## the aqueous cleavage of the Sn-O bond of Sn(OH)3-OSn(OH)2CH3 (a cluster model of a tin-oxo resist) by H3PO4, 3 further explicit waters, etchant at 1 mol/L, a path on which the metal first binds the new group
ωB97M-V/SMD//B3LYP-D4 results
remark: this method missed its lab check; no saddle was found, so a constrained structure stands in for it; includes the metal's uptake of water; the metal may hold too few waters; forms with a further bridge, which can be much lower, were left out
ΔG of TS2 vs. separated reactants (Sn–O cleavage, 25 °C): -42.9 kJ/mol

## copper dialuminide (I4/mcm), P randomly substituted for Al, 9% of Al sites, equivalent to 6.2 per 100 total lattice sites, no thermal vibrations, isotropic average
r2SCAN + Kubo-Greenwood on PBEsol geometries results
ρ_res: 27.8 μΩ-cm
residual resistivity per unit defect concentration: 4.5 μΩ cm per % of sites

## initially bare amorphous HfO2, then modified (O replaced by 2 Cl: 7.5 per nm²), recoil ejection of HfCl4 from the surface, kick along the outward normal to the group HfCl4 as a whole with ligands that it shared with its neighbours, which has 2 Hf-Cl and 1 Cl-Hf bonds to the surface and whose Hf lies 1.39 Å below the highest atom, 1.19 nm² cell at 0 K, one trajectory after a recoil of 5.693 eV
r2SCAN molecular dynamics results
remark: a learned potential made the glass
maximum restoring force on HfCl4: 2.19 eV/Å
outward normal displacement Δz of HfCl4 at the force maximum: 0.57 Å
angle between the HfCl4 velocity and the surface normal at the moment of escape: 40 °
translational kinetic energy of HfCl4 parallel to the surface at the moment of escape: 0.63 eV
kinetic energy of HfCl4 in its center-of-mass frame as it clears the surface: 0.53 eV
slab kinetic energy as HfCl4 clears the surface: 0.72 eV

## hydroxylated In2O3 (bixbyite) (111), 3.4 bridging OH/nm^2, reaction O-H* + SnI4 → O-SnI3* + HI (first ligand exchange), surface supercell of 1.78 nm²
r2SCAN+rVV10 results
remark: the saddle may be that of another motion
ZPE shift of the forward reaction barrier, from the adsorbed state: -0.16 eV
ZPE correction to the apparent activation barrier, measured from the separated reactants: -0.14 eV

## a single Hf adatom on Ti(0001)
DFT-PBEsol results
remark: the same calculation in r2SCAN+rVV10 missed its lab check on barriers; the program warned about an electronic state
hopping diffusion barrier E_hop along the lowest-barrier direction: 0.028 eV

## amorphous-phase Ga2O3, Ga atom (bonded to 6 O; 3.83 Å from the defect) at an O vacancy (charge 0; the missing O was bonded to 3 Ga; nearest metals Ga at 1.4 Å, Ga at 1.5 Å, Ga at 2.8 Å, Ga at 3.2 Å and Ga at 3.3 Å)
DFT (r2SCAN) results
remark: such values missed their lab check; a learned potential made the glass
⁷¹Ga quadrupolar coupling constant C_Q: -21.5 MHz
η_Q: 0.42

## wurtzite gallium mononitride, calcium on the gallium site complexed with boron on the gallium site, charge 0, spin 1/2, about Cs symmetry, nucleus: Ga with 4 N at 1.93 to 1.96 Å, 1.96 Å from the atom with the most spin
DD-PBE0 on HSE06 geometries results
⁶⁹Ga nuclear quadrupole coupling eQV_zz/h: 12.1 MHz
atomic spin population (Voronoi partitioning): -0.003 electrons

## a-In–Ga–Zn–O with cation ratio In:Ga:Zn = 2:1:3, O atom (neighbours Zn at 2.10 Å (which has 5 O), In at 2.20 Å (5 O), In at 2.27 Å (5 O), In at 2.33 Å (6 O); 2.66 Å from the defect) at an O vacancy (charge +2; the missing O was bonded to 2 In and 2 Zn; nearest metals Zn at 2.5 Å, Zn at 2.5 Å, In at 2.5 Å, In at 3.0 Å and Zn at 3.1 Å)
r2SCAN with a full core hole results
remark: such values missed their lab check; a learned potential made the glass
defect-induced shift of the same atom's O K-edge onset: -0.58 eV
shift of the intensity-weighted mean energy of the O K-edge absorption vs. the same atom with the defect absent: -0.44 eV